Simulation summary

Compound & Symmetry & Case & Method & Mean outward relaxation of the nearest neighbours around the defect [angstrom] & Largest displacement of a host atom [angstrom] \\
\hline
Fe5GaAl2 & No. 139 & neutral Al-on-Ga antisite defect, 32-atom supercell & PBEsol & 0.008 & 0.026 \\